DFT results

When orthorhombic TiZnMnO4 (space group Imma) is calculated with SevenNet-0 (machine-learned potential), the lowest Γ-point phonon frequency excluding acoustic modes (imaginary reported as negative) is -104.1 cm⁻¹.

When cubic InP (space group F-43m) (+1% uniaxial strain parallel to [111]) is calculated with GFN1-xTB (tight binding), the lowest Γ-point phonon frequency excluding acoustic modes (imaginary reported as negative) is 328.8 cm⁻¹.

When RuNi3Ge2Si2 (space group Pm) is calculated with MACE-MPA-0 (machine-learned potential), the lowest Γ-point phonon frequency excluding acoustic modes (imaginary reported as negative) is 110.4 cm⁻¹.

We ran PBEsol on trigonal ZnSiN2 (space group P3m1) (+0.75% isotropic strain within the (0001) plane) and found that its lowest Γ-point phonon frequency excluding acoustic modes (imaginary reported as negative) is 162.9 cm⁻¹.

We ran PET-OMat-S (machine-learned potential) on orthorhombic Sn2NiCu5 (space group Pmm2) and found that its lowest Γ-point phonon frequency excluding acoustic modes (imaginary reported as negative) is 76.71 cm⁻¹.

We ran PBE on orthorhombic AlCuTi2 (space group Pmmm) and found that its lowest Γ-point phonon frequency excluding acoustic modes (imaginary reported as negative) is 154.6 cm⁻¹.

We ran PBEsol on an atomically thin sheet of BiSbSe3 and found that its lowest Γ-point phonon frequency excluding acoustic modes (imaginary reported as negative) is 45.37 cm⁻¹.

We ran PET-OMAD-S (machine-learned potential) on rhombohedral Sn2NCl (space group R-3m) and found that its lowest Γ-point phonon frequency excluding acoustic modes (imaginary reported as negative) is -45.93 cm⁻¹.